r2SCAN + spin-orbit coupling run on Ba2 F2 S3 Sn1 [Pnma], electrons finished: Seebeck coefficient at 900 K (doping 1e+18 per cm³) = -660 μV/K, Seebeck coefficient at 900 K (doping 1e+19 per cm³) = -462 μV/K, Seebeck coefficient at 900 K (doping 1e+20 per cm³) = -266 μV/K, Seebeck coefficient at 900 K (doping 1e+21 per cm³) = -83 μV/K
r2SCAN + spin-orbit coupling run on Ba3 O1 Sb2 [Pbam], holes (remark: The undoped crystal's own electrons and holes change the coefficient by 10 μV/K or more up to 10¹⁸ per cm³ at 600 K and up to 10¹⁹ at 900 K, and the second set's often at heavier doping and lower temperature too. Those values, of which some even have their sign reversed, hang on the gap, and on giving electrons and holes the same relaxation time. r2SCAN usually makes a gap too narrow. HSE06 gives these bands a gap of 0.90 eV) finished: Seebeck coefficient at 900 K (doping 1e+18 per cm³) = -47 μV/K
r2SCAN + spin-orbit coupling run on Bi2 O11 Te4 [P2_1/c], electrons (remark: The electrons are so heavy that they may hop rather than move in bands, which the calculation assumes) finished: Seebeck coefficient at 900 K (doping 1e+18 per cm³) = -771 μV/K, Seebeck coefficient at 900 K (doping 1e+19 per cm³) = -573 μV/K, Seebeck coefficient at 900 K (doping 1e+20 per cm³) = -374 μV/K, Seebeck coefficient at 900 K (doping 1e+21 per cm³) = -174 μV/K
r2SCAN + spin-orbit coupling run on Ba2 S6 Sc1 Ta1 [P2_1/c], holes (remark: The undoped crystal's own electrons and holes change the coefficient by 10 μV/K or more up to 10¹⁹ per cm³ at 900 K, and the second set's often at heavier doping and lower temperature too. Those values, of which some even have their sign reversed, hang on the gap, and on giving electrons and holes the same relaxation time. r2SCAN usually makes a gap too narrow. HSE06 gives these bands a gap of 1.47 eV) finished: Seebeck coefficient at 900 K (doping 1e+18 per cm³) = -7 μV/K
HSE06 + spin-orbit coupling run on Ba1 Rh2 Si9 [C2/c], holes finished: Seebeck coefficient at 900 K (doping 1e+18 per cm³) = 95 μV/K
r2SCAN + spin-orbit coupling run on Bi3 In1 S6 [R3m], holes (remark: The undoped crystal's own electrons and holes change the coefficient by 10 μV/K or more up to 10¹⁸ per cm³ at 600 K and up to 10¹⁹ at 900 K, and the second set's often at heavier doping and lower temperature too. Those values, of which some even have their sign reversed, hang on the gap, and on giving electrons and holes the same relaxation time. r2SCAN usually makes a gap too narrow. HSE06 gives these bands a gap of 0.81 eV) finished: Seebeck coefficient at 900 K (doping 1e+18 per cm³) = -128 μV/K
r2SCAN + spin-orbit coupling run on SbAsTeSe2 [R3m], holes (remark: The undoped crystal's own electrons and holes change the coefficient by 10 μV/K or more up to 10¹⁹ per cm³ at 600 K and up to 10²⁰ at 900 K, and the second set's often at heavier doping and lower temperature too. Those values hang on the gap, and on giving electrons and holes the same relaxation time. r2SCAN usually makes a gap too narrow. HSE06 gives these bands a gap of 0.32 eV) finished: Seebeck coefficient at 900 K (doping 1e+18 per cm³) = 8 μV/K
r2SCAN + spin-orbit coupling run on Sb2 Te5 [C2/m], electrons (remark: The undoped crystal's own electrons and holes change the coefficient by 10 μV/K or more up to 10¹⁹ per cm³ at 600 K and up to 10¹⁹ at 900 K, and the second set's often at heavier doping and lower temperature too. Those values hang on the gap, and on giving electrons and holes the same relaxation time. r2SCAN usually makes a gap too narrow. HSE06 gives these bands a gap of 0.49 eV) finished: Seebeck coefficient at 900 K (doping 1e+21 per cm³) = -94 μV/K